Simulation summary

At the r2SCAN+rVV10 level, Mg2CdO3 (Immm) (remark: or more) shows a closest approach in energy of the next band to the lowest conduction band in the vicinity of the CBM of 5.00 eV and a vertical energy gap from the conduction band edge to the next band up of 5.00 eV.